Simulation summary

carbon (space group Fd-3m), point defect Pd(C), charge -2, spin 1, about C3v symmetry, nucleus: C with 4 C at 1.54 to 1.57 Å, 2.91 Å from the atom with the most spin, mean of 6 alike; r²SCAN on HSE06 geometries (remark: in a test radical the isotropic part was over 25% off the all-electron value); ¹³C Fermi contact term a: 6.90 MHz; ¹³C anisotropic hyperfine parameter b (A∥ = a + 2b): 0.61 MHz
4H-silicon carbide, Sc(Si)–F(i), 4H polytype, charge +1, spin 1/2, on the quasi-cubic site of Si, about Cs symmetry, nucleus: C with 4 Si at 1.87 to 1.90 Å, 2.75 Å from the atom with the most spin, mean of 2 alike; PBEsol on HSE06 geometries; ¹³C Fermi contact term a: 7.92 MHz; ¹³C anisotropic hyperfine parameter b (A∥ = a + 2b): 6.58 MHz; atomic spin population (Voronoi partitioning): 0.060 electrons